| formula | space group | experimental value | method | result |
|---|---|---|---|---|
| Cs2SbCl6 | P4/mmm | - | DFT (r2SCAN) | calculated density 3.42 g/cc; energy relative to competing phases -20 meV per atom; cohesive energy 2.92 eV atom⁻¹ |
| β-lithium nitride | - | Li3N (P6/mmm): density = 1.28 g/cm³ | DFT (r2SCAN) | calculated density 1.72 g/cc; cohesive energy 2.82 eV atom⁻¹ |
| AlMoLi2 | P4/nmm | - | DFT (r2SCAN) | calculated density 3.28 g/cc; energy relative to competing phases 65 meV per atom; cohesive energy 3.20 eV atom⁻¹; density of states at the Fermi energy 0.49 per eV per atom |
| NiTcTi2 | Fm-3m | - | DFT (r2SCAN) | calculated density 7.44 g/cc; energy relative to competing phases 17 meV per atom; cohesive energy 5.57 eV atom⁻¹; density of states at the Fermi energy 0.76 per eV per atom |
| Heusler SnZrRu2 | - | - | DFT (r2SCAN) | calculated density 10.28 g/cc; energy relative to competing phases -194 meV per atom; cohesive energy 6.04 eV atom⁻¹ |
| FeCoCa2O6 | P21/c | - | r²SCAN+U | calculated density 4.54 g/cc; energy relative to competing phases 52 meV per atom |
| Fe3O4 (ferrosoferric oxide) | I41/amd | Fe3O4 (inverse spinel, Fd-3m): density = 5.2 g/cm³ | r²SCAN+U | calculated density 5.02 g/cc |
| NbSn2LuO6 | R3m | - | DFT (r2SCAN) | calculated density 6.78 g/cc; energy relative to competing phases 158 meV per atom; cohesive energy 5.89 eV atom⁻¹ |